Computed values

Within hybrid DFT (HSE06), the rubidium silver vanadium oxide RbAg2VO4 (I-42m, tetragonal) is found to have a calculated direct gap Eg^dir of 2.91 eV and a calculated SOC-corrected band gap of 2.76 eV. the rubidium indium uranium bromide RbIn2UBr6 (R3, rhombohedral) was studied in r²SCAN+U, where its calculated direct gap Eg^dir equals 2.43 eV and its calculated SOC-corrected band gap equals 2.08 eV. Tl2PbMo2O8 (R-3m) was studied in hybrid DFT (HSE06), where its calculated direct gap Eg^dir equals 4.36 eV, its calculated SOC-corrected band gap equals 3.92 eV and its calculated minimum direct band gap with spin-orbit coupling equals 3.92 eV. Within r²SCAN+rVV10, Na2SrBr2Cl2 (C2/m, monoclinic) is found to have a calculated direct gap Eg^dir of 4.79 eV.